PBEsol run on ZrTi₂PdSi₄ [Pm], Ge incorporated on the Si sublattice (next to 2 Pd, 2 Si and 4 Ti), 25% Ge-doped finished: density of states within about 0.4 eV of the Fermi level = 0.486 states/eV per atom
rVV10 run on ordered Zr₀.₂₅Ti₀.₇₅Te₃ [Cm] finished: formation energy = -0.49 eV/atom